diamond cubic Si (Fd-3m), S on Si's site next to interstitial O, charge +1, spin 1/2, about C1 symmetry, nucleus: S with 3 Si at 2.26 to 2.36 Å, part of the defect, 2.93 Å from the atom with the most spin by DFT-HSE06 (remark: the isotropic part lacks core polarization) => smallest-magnitude principal value of the ³³S hyperfine tensor 131 MHz, intermediate-magnitude principal value of the ³³S hyperfine tensor 132 MHz, largest-magnitude principal value of the ³³S hyperfine tensor 136 MHz